Computed values

formula, system, functional, Wiberg bond index of the B–F bond to the leaving group, IAO charge on the central B atom [e], net atomic charge of the leaving F from IAO population analysis [e], B-O Wiberg bond order (forming bond)
transition state in the aqueous cleavage of the B-F bond of [BF3-F]⁻ by water, "3 further explicit waters, in pure water, direct path with no adduct; at this point: B-O forms and B-F breaks", ωB97M-V/SMD//B3LYP-D4, 0.12, 1.14, -0.65, 0.18